First-principles data

Task: estimate the r²SCAN+rVV10 result for 121Sb Mössbauer spectroscopy of InSb2Se (P21/m).
Answer: mean isomer shift against InSb -2.49 mm/s

Q: What does r²SCAN+rVV10 give for the 121Sb Mössbauer spectrum of Sb3O2F5 (P2/c)?
A: The mean isomer shift against InSb is -5.69 mm/s.

Task: estimate the r²SCAN+rVV10 result for 121Sb Mössbauer spectroscopy of ordered CsNa0.5Li1.5Sb (Pm).
Answer: mean isomer shift against InSb 1.48 mm/s

Task: estimate the r2SCAN result for 121Sb Mössbauer spectroscopy of TiSb3(PO4)6 (R3).
Answer: mean isomer shift against InSb 5.53 mm/s

Task: estimate the r2SCAN result for 121Sb Mössbauer spectroscopy of LaNiPdSb2 (P4/nmm).
Answer: mean isomer shift against InSb 1.05 mm/s

Task: estimate the r²SCAN+rVV10 result for 121Sb Mössbauer spectroscopy of Sr4Zn3Sb8 (I-42m).
Answer: mean isomer shift against InSb -0.42 mm/s

Q: What does r2SCAN give for the 121Sb Mössbauer spectrum of Mg2NbPd3Sb3 (Cc)?
A: The mean isomer shift against InSb is 1.81 mm/s.

Task: estimate the r²SCAN+rVV10 result for 121Sb Mössbauer spectroscopy of Sb3AsS6 (Pmc21).
Answer: mean isomer shift against InSb -6.13 mm/s

Task: estimate the r2SCAN result for 121Sb Mössbauer spectroscopy of TaVFe2Sb2 (Pm).
Answer: mean isomer shift against InSb 3.28 mm/s

Q: What does r²SCAN+rVV10 give for the 121Sb Mössbauer spectrum of GeSb4Te4 (P-3m1)?
A: The mean isomer shift against InSb is -4.41 mm/s.

Task: estimate the r²SCAN+rVV10 result for 121Sb Mössbauer spectroscopy of livingstonite HgSb4S8.
Answer: mean isomer shift against InSb -6.44 mm/s

Q: What does r²SCAN+rVV10 give for 121Sb Mössbauer spectroscopy of Sb3SBr7 (Cm)?
A: The mean isomer shift against InSb is -8.25 mm/s.

Q: What does r²SCAN+rVV10 give for 121Sb Mössbauer spectroscopy of Yb8Ge3Sb5 (I4/mmm)?
A: The mean isomer shift against InSb is 1.31 mm/s.

Task: estimate the r²SCAN+rVV10 result for 121Sb Mössbauer spectroscopy of Ca3PdSb3 (C2/m).
Answer: mean isomer shift against InSb 0.65 mm/s

Q: What does r²SCAN+rVV10 give for the 121Sb Mössbauer spectrum of InSnSb (Cm)?
A: The mean isomer shift against InSb is -1.74 mm/s.

Q: What does r2SCAN give for 121Sb Mössbauer spectroscopy of Li2CaCdSb2 (Pmc21)?
A: The mean isomer shift against InSb is 1.09 mm/s.

Q: What does r²SCAN+rVV10 give for 121Sb Mössbauer spectroscopy of ordered Cs0.5K0.5EuSb (P4mm)?
A: The mean isomer shift against InSb is 1.18 mm/s.

Task: estimate the r²SCAN+rVV10 result for 121Sb Mössbauer spectroscopy of ordered Ga0.8Al0.2Sb (R3m).
Answer: mean isomer shift against InSb 0.88 mm/s

Q: What does r²SCAN+rVV10 give for the 121Sb Mössbauer spectrum of Rb3SnBiSb2 (Cm)?
A: The mean isomer shift against InSb is -0.82 mm/s.

Q: What does r2SCAN give for 121Sb Mössbauer spectroscopy of Pt2SnSb3 (Pm)?
A: The mean isomer shift against InSb is -0.28 mm/s.

Task: estimate the r2SCAN result for 121Sb Mössbauer spectroscopy of SrPtCuSb2 (P4/nmm).
Answer: mean isomer shift against InSb 0.52 mm/s

Q: What does r2SCAN give for the 121Sb Mössbauer spectrum of Ca2Rh4GeSb3 (P-4m2)?
A: The mean isomer shift against InSb is 1.94 mm/s.

Task: estimate the r2SCAN result for 121Sb Mössbauer spectroscopy of BaAu6Sb4 (P-6).
Answer: mean isomer shift against InSb -1.95 mm/s

Q: What does r2SCAN give for the 121Sb Mössbauer spectrum of LaNiPtSb2 (P4/nmm)?
A: The mean isomer shift against InSb is 1.06 mm/s.